compound	space group	theory	atomic volume [Å3/atom]
niobium vanadium germanide NbV$_3$Ge$_8$	Immm, orthorhombic	r²SCAN	15